Calculated properties

Ir2As3N (space group P21, no. 4) / DFT (r2SCAN) (remark: doubtful) / directionally averaged hole effective mass (harmonic mean) 0.628 m₀
CuC2N3 (space group Cmcm, no. 63) / mTASK (remark: doubtful) / directionally averaged hole effective mass (harmonic mean) 3.039 m₀
In2ScB2N5 (space group Cm) / DFT (PBEsol) (remark: doubtful) / directionally averaged hole effective mass (harmonic mean) 1.262 m₀
CB4Cl6O (space group R3m, no. 160), +4.5% shear strain between [0001] and [11-20] / PBEsol+D3(BJ) (remark: doubtful) / directionally averaged hole effective mass (harmonic mean) 4.146 m₀
Lu2GeBr2 (space group P-3m1, no. 164) / r2SCAN+D3(BJ) (remark: doubtful: the gap is so narrow that the bands may be inverted) / directionally averaged hole effective mass (harmonic mean) 0.486 m₀
Cs2Ca2PAs (space group P4mm, no. 99) / MGGAC / directionally averaged hole effective mass (harmonic mean) 1.348 m₀ / optical transition energy (median) 4.899 eV
2H-SnS2 (space group P-3m1, no. 164), +1.2% shear strain between [1-100] and [11-20] / GLLB-SC (remark: doubtful) / directionally averaged hole effective mass (harmonic mean) 0.625 m₀
MnI2 (space group C2/m, no. 12) / rVV10 / directionally averaged hole effective mass (harmonic mean) 0.663 m₀ / maximum site-projected spin moment 4.481 μ_B; vs experiment: MnI2 (hexagonal, P-3m1): ordered moment 4.6 μB (for Mn, neutron diffraction)
C18H16N2O4 (space group P-1, no. 2), -2% biaxial strain in the (100) plane / rVV10 (remark: doubtful) / directionally averaged hole effective mass (harmonic mean) 4.647 m₀
C14H14Cl2ZnN2O (space group P-1, no. 2) / rVV10 (remark: doubtful) / directionally averaged hole effective mass (harmonic mean) 2.039 m₀
C4H6Cl10Sn4 (space group P-1, no. 2) / r2SCAN+D3(BJ) (remark: doubtful) / directionally averaged hole effective mass (harmonic mean) 4.205 m₀
MgIn2SiN4 (space group I-42m, no. 121), +2.4% biaxial strain in the (001) plane / DFT (r2SCAN) / directionally averaged hole effective mass (harmonic mean) 0.868 m₀ / energy relative to the unstrained structure 7.137 meV/atom / average of the two in-plane principal stresses (tension taken as positive) 3.682 GPa
RbCaSbBr6 (space group P-31m) / HLE17 / directionally averaged hole effective mass (harmonic mean) 2.693 m₀
Cd6S5Se (space group C222, no. 21) / DFT (PBEsol) / directionally averaged hole effective mass (harmonic mean) 0.247 m₀
SrPb5Se6 (space group C2/m, no. 12) / DFT (PBEsol) (remark: doubtful) / directionally averaged hole effective mass (harmonic mean) 0.323 m₀
BaTiSn2O6 (space group P4mm) / hybrid DFT (HSE06) (remark: doubtful) / directionally averaged hole effective mass (harmonic mean) 0.802 m₀